DFT results

orthorhombic zirconium disilicide (No. 63), F substituting for Si in an off-center position, 4c silicon site, first neighbor another silicon atom 2.60 Å away | r²SCAN (remark: not checked against measurements) | formation energy above that of the most favorable F site, at the Zr-rich extreme where the formation energy of a native defect falls to zero: 0.05 eV | formation energy above that of the most favorable F site, for chemical potentials at the middle of their allowed range: 0.05 eV